## alpha-Al2O3 in R-3c, Y on Al's site next to Zn on Al's site, charge +1, spin 1, about C1 symmetry
r2SCAN on HSE06 geometries results
total aluminum spin population: -0.04 electrons
total oxygen spin population: 1.99 electrons
total yttrium spin population: 0.01 electrons
total zinc spin population: 0.04 electrons